Simulation summary

| Crystal | Symmetry | Theory | Lattice constant a [Å] | Unit-cell edge length c [Å] | Density [g/cm³] | Average nearest-neighbor distance ⟨dNN⟩ [Å] |
|---|---|---|---|---|---|---|
| WMoO6 | P4212 | DFT (PBEsol) | 5.212 | 7.940 | 5.786 | 1.819 |